1. CoNb3Se6 (space group P6322): r2SCAN nearest neighbours (Co–Se) 2.53 Å, nearest neighbours (Nb–Se) 2.60 Å
2. ZrCoRhZn (space group F-43m, no. 216): r2SCAN formation energy -0.49 eV/atom